First-principles data

- orthorhombic GeMnO2 [Cmc2_1, No. 36], -2% biaxial strain parallel to (010): r²SCAN+rVV10 (remark: doubtful) directionally averaged hole effective mass (harmonic mean) 2.002 m₀